DFT results

Task: estimate the dielectric-dependent range-separated hybrid r2SCAN result for Mo on S's site in free-standing monolayer MoS2 (2H) under 2% biaxial tension (remark: such values missed their lab check).
Answer: (0/1+) defect level above the top of the valence band 0.59 eV, (0/1+) defect level below the bottom of the conduction band 1.64 eV, defect level ε(+1/0) with respect to the vacuum level -5.91 eV, (1-/0) defect level above the top of the valence band 1.59 eV, (1-/0) defect level below the bottom of the conduction band 0.65 eV and defect level ε(0/-1) with respect to the vacuum level -4.91 eV

Task: estimate the PBE0-D3(BJ) result for gaseous WF6(thf) (thf: tetrahydrofuran).
Answer: interatomic distance between the central tungsten atom and the fluorine atom of the ligand 1.858 Å, interatomic distance between the central tungsten atom and the oxygen atom of the ligand 2.253 Å, intrinsic atomic orbital charge on the central W 2.46 e and q_Bader(W), central atom 3.52 e

Q: What does harmonic transition-state theory on RPBE//rev-vdW-DF2 give for the dissociation of adsorbed CHCHCCHCH into adsorbed CHCHCCHC and H on Ni(111)?
A: The base-10 logarithm of the forward reaction rate constant in s⁻¹ at 200 °C is 5.7, the base-10 logarithm of the forward reaction rate constant in s⁻¹ at 300 °C is 7.0, the base-10 logarithm of the forward reaction rate constant in s⁻¹ at 400 °C is 7.9 and the common logarithm of the rate constant of the back reaction in s⁻¹ per site, at 300 °C and unit coverages is 7.9.

Q: What does PBE0-D3(BJ)//ωB97X-D3(BJ) give for the gas-phase dissociative ionization e⁻ + CuCp(N2) → CuCp + N2⁺ + 2 e⁻ (remark: not checked against measurements)?
A: The 0 K thermochemical limit for the reaction is 16.91 eV.

Q: What does DFT (PBEsol) give for a fully strained (unrelaxed in-plane) epitaxial Au layer on Ru(0001) (remark: the same calculation in r2SCAN+rVV10 missed its lab check on wetting)?
A: The differential formation energy per atom of monolayer 1, unstrained bulk metal reference (wetting if negative) is -0.45 eV, the energy cost per atom of growing monolayer 2 from strain-free bulk metal is 0.04 eV, the energy cost per atom of growing monolayer 3 from strain-free bulk metal is 0.14 eV, the γ(1 ML/substrate) − γ(bare substrate), with μ_metal = E_bulk is -1.16 J m⁻², the cohesive energy per atom of the first monolayer on the substrate, including film–substrate bonding, vs. free atoms (positive = bound) is 4.19 eV and the E_buried − E_overlayer per film atom, for the first monolayer under the top substrate layer is 1.52 eV.

Q: What does r2SCAN with HSE06 band edges give for a Cr_Al center in ordered In0.125Al0.875N [Cm] (ordered alloy, 4-fold N-coordinated 4b site, mean host bond length 1.89 Å, μ(Cr) = -1.55 eV and μ(Al) = -3.06 eV with respect to the elements) (remark: an unsure finite-size correction; not checked against measurements)?
A: The formation energy in the +3 charge state with the Fermi level at the valence band maximum is -1.92 eV.

Q: What does LDA on r2SCAN geometries give for the I2 stacking fault on (0001) in CdS [P63mc]?
A: The potential energy offset for electrons across the fault, cation-face side minus anion-face side is -0.061 eV.

Task: estimate the HSE06 on r2SCAN geometries result for an O atom (bonded to 2 Ga and 1 Zn at 1.82 to 2.00 Å) in amorphous GaZnO_x (Ga/Zn = 2/1) (pristine structure from quench run 1) (remark: such values missed their lab check; a learned potential made the glass).
Answer: electric quadrupole coupling constant C_Q of the O-17 nucleus 5.07 MHz

Task: estimate the r2SCAN + T-matrix and Boltzmann transport result for Ru on C's site in 4H-SiC [P63mc] (4H polytype, quasi-cubic (k) C site, neutral, 1e20 defects/cm³, averaged over directions) (remark: this method missed its lab check).
Answer: kL (T = 200 K) 222 W/m·K, kL (T = 400 K) 124 W/m·K and kL (T = 600 K) 89.1 W/m·K

Task: estimate the DFT (r2SCAN) result for an In atom (bonded to 6 O; 3.73 Å from the defect) at interstitial H (charge -1; as H on metal; nearest metals Ga at 1.7 Å, Zn at 1.7 Å, In at 3.0 Å, Ga at 3.0 Å and In at 3.2 Å) in a-In–Ga–Zn–O with cation ratio In:Ga:Zn = 2:2:1 (remark: such values missed their lab check, which had only other elements; a learned potential made the glass; usually not the lowest form at this charge; includes a lasting rearrangement of the glass).
Answer: QCC C_Q for In-115 195 MHz and asymmetry ηQ of the quadrupole coupling tensor 0.33

Q: What does scalar-relativistic r2SCAN give for a free pair of neutral krypton and niobium atoms (lowest state found, referenced to the free atoms) (remark: not checked against measurements)?
A: The E_int at R = 2.2 Å is 1.457 eV, the E_int at R = 2.4 Å is 0.469 eV, the E_int at R = 2.6 Å is 0.082 eV and the E_int at R = 2.8 Å is -0.046 eV.

Q: What does RPBE//r2SCAN+rVV10 give for anatase TiO2 (001), hydroxylated with 4.7 terminal OH per nm², at a HF coverage of 0.8 per nm² (A = 1.28 nm² per surface cell) (remark: a rebuilt layer, which a real surface needn't reach)?
A: The vacuum level offset between the modified and unmodified surfaces (modified minus unmodified), referenced to the bulk-like region of the slab is -0.16 eV.